## InGaAl2P2Sb2 (space group P2), +2.4% biaxial strain in the (001) plane, other dimensions held
PBEsol results
wavenumber of the lowest-lying optical phonon at the Brillouin zone centre (negative if imaginary): 56.69 1/cm

## hexagonal MnAl5 (space group P-62m), under biaxial strain of +1% in the (0001) plane
PBEsol results
wavenumber of the lowest-lying optical phonon at the Brillouin zone centre (negative if imaginary): 170.3 1/cm

## rhombohedral LiSc2TaO6 (space group R3), +2.25% (0001) biaxial strain, out-of-plane dimension fixed
MACE-MPA-0 (machine-learned potential) results
wavenumber of the lowest-lying optical phonon at the Brillouin zone centre (negative if imaginary): 127.9 1/cm

## tetragonal WCo2Ni (space group I4/mmm)
PBEsol results
wavenumber of the lowest-lying optical phonon at the Brillouin zone centre (negative if imaginary): 164.7 1/cm

## rhombohedral BaHfBi2 (space group R-3m), under biaxial strain of +2% in the (0001) plane
PET-OMat-S (machine-learned potential) results
wavenumber of the lowest-lying optical phonon at the Brillouin zone centre (negative if imaginary): 68.97 1/cm

## cubic Pb2AlTaO6 (space group Fm-3m), at a pressure of 6 GPa
HSE06 results
wavenumber of the lowest-lying optical phonon at the Brillouin zone centre (negative if imaginary): 46.76 1/cm

## tetragonal B2PN (space group I-42d)
PBEsol results
wavenumber of the lowest-lying optical phonon at the Brillouin zone centre (negative if imaginary): 391.2 1/cm
mean electronic dielectric constant ε∞: 7.864
αV/3 (300 K): 2.632 ppm/K
CTE perpendicular to c at 300 K: 2.565 ppm/K
linear thermal expansivity along c at 300 K: 2.766 ppm/K
macroscopic Grüneisen parameter at 300 K: 0.789

## Mg2LaCuP3 (space group P63/mmc)
PBEsol results
wavenumber of the lowest-lying optical phonon at the Brillouin zone centre (negative if imaginary): 10.93 1/cm